Computed values

PbCa3Se (space group Pm-3m), external pressure of 1 GPa by PBEsol (remark: doubtful: differences from other cells or methods may come from unequal k-meshes, smearings or other settings) → bulk modulus K 40 GPa
Ga5InP5Sb (space group P3m1) by GFN1-xTB (tight binding) → bulk modulus K 69 GPa
ZnCdTe2 (space group P3m1) by PBEsol → bulk modulus K 45 GPa
RuNbS4 (space group P-6m2) by rVV10 → bulk modulus K 56 GPa